[DFT (PBEsol)] orthorhombic ZrPtGe2(100) surface (Pmn21), 6.1 Å film: N(E) within ~0.2 eV of EF = 0.496 states/eV per atom
[DFT (r2SCAN)] Heusler VMn2Al (Fm-3m), (110) surface, 8.1 Å film (remark: doubtful): N(E) within ~0.2 eV of EF = 0.545 states/eV per atom, spin polarisation in the vicinity of the Fermi level = 1.74 %, largest on-site spin moment = 3.236 μ_B
[revPBE+D3(BJ)] Mg3Sn (Pm-3m), (111) surface, 10.3 Å film (remark: doubtful): N(E) within ~0.2 eV of EF = 0.367 states/eV per atom
[DFT (PBE)] cubic NbMn2Al(110) surface (Fm-3m), 6.4 Å film: N(E) within ~0.2 eV of EF = 0.918 states/eV per atom, spin polarisation in the vicinity of the Fermi level = -35.65 %, largest on-site spin moment = 2.501 μ_B
[r²SCAN+rVV10] monoclinic SnMoSSe3 (Cm), nanosheet, 1 layer (remark: doubtful): N(E) within ~0.2 eV of EF = 0.348 states/eV per atom
[DFT (PBE)] B1 LaSb(001) surface, 13.1 Å film (remark: doubtful): N(E) within ~0.2 eV of EF = 0.104 states/eV per atom
[DFT (PBEsol)] CoAgIr (Imm2), (100) surface, 6.7 Å film: N(E) within ~0.2 eV of EF = 1.312 states/eV per atom, largest on-site spin moment = 2.021 μ_B
[DFT (PBE)] tetragonal InBi(100) surface (P4/nmm), 9.9 Å film: N(E) within ~0.2 eV of EF = 0.415 states/eV per atom
[DFT (PBEsol)] AuPt (P4/mmm): N(E) within ~0.2 eV of EF = 0.810 states/eV per atom, average Fermi velocity = 5.099 10⁵ m/s
[DFT (r2SCAN)] hexagonal Pt2Si(10-10) surface (P-62m), 5.6 Å film: N(E) within ~0.2 eV of EF = 0.372 states/eV per atom
[DFT (PBEsol)] PtCu2 (P-3m1): N(E) within ~0.2 eV of EF = 0.375 states/eV per atom, average Fermi velocity = 7.960 10⁵ m/s
[DFT (PBE)] cubic NiAg3(111) surface (Pm-3m), 6.9 Å film (remark: doubtful): N(E) within ~0.2 eV of EF = 0.486 states/eV per atom
[DFT (PBE)] L12 NbRu3 (Pm-3m), (111) surface, 11.2 Å film: N(E) within ~0.2 eV of EF = 1.221 states/eV per atom
[DFT (r2SCAN)] rhombohedral Al(10-11) surface (R-3m), 5.8 Å film: N(E) within ~0.2 eV of EF = 0.173 states/eV per atom
[PBE+D3(BJ)] trigonal TiSSe (P3m1), nanosheet, 1 layer: N(E) within ~0.2 eV of EF = 0.263 states/eV per atom
[RPBE] orthorhombic Ti2TaAl3(110) surface (Pmmm), 9.2 Å film: N(E) within ~0.2 eV of EF = 0.918 states/eV per atom
[DFT (r2SCAN)] TaMoC2 (P-6m2), (11-20) surface, 5.9 Å film: N(E) within ~0.2 eV of EF = 0.669 states/eV per atom
[RPBE] bcc Ta(110) surface, 11.6 Å film: N(E) within ~0.2 eV of EF = 1.304 states/eV per atom
[DFT (PBEsol)] orthorhombic Pd2GaSb(100) surface (Pmn21), 3.7 Å film: N(E) within ~0.2 eV of EF = 0.489 states/eV per atom
[DFT (PBE)] tetragonal TiNiCu(110) surface (I4mm), 6.5 Å film: N(E) within ~0.2 eV of EF = 0.701 states/eV per atom
[r²SCAN+D3(BJ)] Cu: N(E) within ~0.2 eV of EF = 0.281 states/eV per atom, average Fermi velocity = 11.56 10⁵ m/s
[optB88-vdW] NaGa4, (100) film, about 8 Å thick, with Si for the outermost Ga (remark: doubtful): N(E) within ~0.2 eV of EF = 0.302 states/eV per atom
[DFT (PBEsol)] trigonal PdAuCuSn2 (P3m1): N(E) within ~0.2 eV of EF = 0.339 states/eV per atom
[DFT (PBEsol)] Ni2TlSe2 (I4/mmm), (100) surface, 7.6 Å film: N(E) within ~0.2 eV of EF = 1.073 states/eV per atom